Crystal	System	Functional	Remark	Result
wurtzite BeO	Si at the Be position, q = +2	DFT (PBEsol)	-	silicon–oxygen distance for the 3 closest oxygen neighbors 1.64 angstrom; 4th shortest Si–O interatomic distance 1.65 angstrom
elementary step CH3C* + * → CH3* + C* on Ir(211)	-	optB88-vdW//rev-vdW-DF2	the same calculation in rev-vdW-DF2 missed its lab check	activation energy from the adsorbed reactant 1.56 eV
SiH3SiH2(ads) → SiH3(ads) + SiH2(ads) on NbSi2(10-12) with Si termination	-	RPBE//rev-vdW-DF2	not checked against measurements	ΔE of reaction with adsorbates at infinite separation -0.38 eV
low-density a-InGaZnO4 model with ρ = 5.24 g·cm⁻³	Ga atom (neighbours O at 1.78, 1.86, 1.88 and 1.93 Å; nearest metal Zn at 2.75 Å), pristine, quenched model 8	LAK ΔSCF on r2SCAN geometries	not checked against measurements; a learned potential made the glass	Ga 2p BE shift vs. mean Ga BE of the defect-free film -0.11 eV